First-principles data

Compound  Space group  Case  Functional  Remark  Result
Sr2Ga3Sn  Fmmm  -  r²SCAN  -  bulk modulus 46 GPa
Mn4Fe2Ga3  I4/mmm  -  r²SCAN  -  largest atomic moment 3.45 μB; magnetisation 0.00 T; size of the spin polarisation at Fermi level 0.00 %; lead of parallel spins over the best other order -11 meV per magnetic atom
RbSnP  P63mc  (21-30) surface  r2SCAN+rVV10  -  surface energy 0.56 J/m2
Sb4Se3  R-3m  -  r2SCAN+rVV10  -  formation energy -0.18 eV/atom
O9SnV3  No. 2  -  r2SCAN+U  -  calculated least direct gap 1.74 eV
CNTa2  No. 123  -  r²SCAN  -  ratio of the second-greatest to the greatest of the three principal plasma energies 1; share of sunlight that a flat surface absorbs 16 %; transmittance of daylight through a film 10 nm thick 36 %; plasmonic quality −ε1/ε2 at 633 nm 2.66; reflectance at 633 nm 87 %; contrast of the reflectance between polarisations at 633 nm 7 points
Ge3SbTh2  No. 65  -  Ziman's formula (on r2SCAN's electron-phonon coupling, with PBEsol's spin-orbit correction)  -  rise of the phonon-limited resistivity with temperature at 300 K in r2SCAN, with any correction for spin-orbit coupling 0.351 % per K
KAl2Ge2  I4/mmm  -  r²SCAN  -  bulk modulus 31 GPa
glaucochroite (CaMnO4Si)  -  -  r2SCAN+U  -  free path beyond which half of the heat is carried at 300 K by the Boltzmann equation in r2SCAN+U 33.7 nm; share of the heat-carrying phonons' scattering that is by four-phonon collisions at 300 K by the Boltzmann equation in r2SCAN+U 5.7 %
ScInS3  Fddd  -  r2SCAN+rVV10  -  volume 22.0 Å³/atom
Ag3Ga8Na3  No. 71  -  r²SCAN  -  calculated band gap 0.00 eV
Sc3SnN2  P63/mmc  -  r²SCAN  -  volume 15.0 Å³/atom
Ru3Ta  No. 221  -  Eliashberg theory (on r2SCAN's linear response, with PBEsol's spin-orbit correction)  -  Sommerfeld coefficient γ in r2SCAN, with any correction for spin-orbit coupling 16.30 mJ/(mol K²); superconducting temperature by anisotropic Eliashberg theory in r2SCAN, with any correction for spin-orbit coupling 6.8 K; electron-phonon coupling λ in r2SCAN, with any correction for spin-orbit coupling 0.77; superconducting temperature by isotropic Eliashberg theory in r2SCAN, with any correction for spin-orbit coupling 6.4 K; spread of the superconducting gap over the Fermi surface in r2SCAN, with any correction for spin-orbit coupling 56 %; London penetration depth without defects in r2SCAN, with any correction for spin-orbit coupling 34 nm
C3Ga4  No. 166  -  r²SCAN  -  formation energy 0.46 eV/atom
CdMg2Te3  No. 9  -  G0W0 from r2SCAN (with r2SCAN's spin-orbit coupling added)  -  calculated least direct gap by G0W0 with spin-orbit coupling 2.97 eV; calculated excess of the least direct gap over the band gap by G0W0 with spin-orbit coupling 0.00 eV
MnAs2O6  P-31m  -  r²SCAN  -  bulk modulus 155 GPa
alpha-ScO(OH)  Pnma  -  HSE06  -  calculated least direct gap 6.59 eV
AgCd2InS4  Cm  -  r2SCAN+rVV10  -  lattice thermal conductivity in its best direction at 300 K by the Boltzmann equation in r2SCAN 1.50 W/(m K)
Sr2Si5N8  Pmn21  -  r²SCAN  -  shear modulus 97 GPa; Young's modulus 245 GPa
UWO5  Pcca  -  r²SCAN  -  largest atomic moment 1.29 μB; magnetisation 0.00 T; lead of parallel spins over the best other order -30 meV per magnetic atom
Ca5CuSi3  No. 193  -  r2SCAN, from the optical spectrum  -  plasma energy of the free electrons 2.10 eV
BiIn7  No. 225  -  r²SCAN  -  net magnetic moment 0.00 μB/atom
S  No. 154  -  r2SCAN+rVV10  -  binding energy of the indirect exciton with the ions' screening 0.2610 eV; binding energy of the lowest exciton with the ions' screening 0.2610 eV; radius of the lowest exciton with the ions' screening 5.3 Å; phonon energy under which nine tenths of the ions' screening lies 53 meV; share by which the ions weaken the binding of the lowest exciton, be it direct or indirect 1 %
LuRbSe3Zn  No. 63  -  r2SCAN+rVV10  -  density 5.70 g/cm³; energy above competing phases -9 meV/atom; cohesive energy 4.12 eV/atom
Li2O4W  No. 227  temperature: 600, bands: hse06, carriers: electrons, doping: 19  strained cells' levels (r2SCAN, without spin-orbit coupling)  -  electrons' deformation potential 1.9 eV
GaNO2Zn2  No. 36  -  AMSET without the carriers' screening of phonons (r2SCAN's bands fitted to HSE06's, with spin-orbit coupling)  -  ratio of the best axis's peak power factor with holes at 300 K by AMSET to the worst axis's at that doping 1.8; peak power factor with holes at 300 K by AMSET along the best axis 7.1 μW/(cm K²); conductivity with 10¹⁹ holes per cm³ at 300 K by AMSET 17 S/cm; mobility with 10¹⁹ holes per cm³ at 300 K by AMSET 11 cm²/(V s)
As2Sc7Te2  No. 44  -  r2SCAN+rVV10  -  net magnetic moment 0.00 μB/atom
Pt3Bi4Te2  P31m  -  r2SCAN, for the best-conducting or the mean polarisation  above a zero of ε1 at 9.59 eV that is too damped to count  energy of the lowest plasmon for the best-conducting or the mean polarisation 17.76 eV
Fe3Co4Si  R-3m  (01-15) surface  r²SCAN  -  surface energy 2.64 J/m2
BaCdPF  P4/nmm  -  full matrix elements in PBEsol, on HSE06's bands  -  electron mobility from full matrix elements 92 cm²/(V s)
AsBO3Sr3  No. 194  -  phonons at Γ and the response to a field (r2SCAN+rVV10)  -  static permittivity, as AMSET was given it 11.1; polar phonon's effective energy 35 meV
ScPt2Si  Cmcm  -  Ziman's formula (on r2SCAN's electron-phonon coupling, with PBEsol's spin-orbit correction)  -  rise of the phonon-limited resistivity with temperature at 300 K in r2SCAN, with any correction for spin-orbit coupling 0.358 % per K